DD-r2SCAN gives a substitutional Hf impurity at the Mg site in rock-salt magnesium oxide (most stable geometry for each charge state) (remark: the supercell may bias an open shell's anisotropy; not checked against measurements) a lowest principal value of the elastic dipole (positive if it expands the crystal) (charge 0) of 8.4 eV, a middle principal value of the elastic dipole (positive if it expands the crystal) (charge 0) of 10.0 eV and a highest principal value of the elastic dipole (positive if it expands the crystal) (charge 0) of 14.4 eV.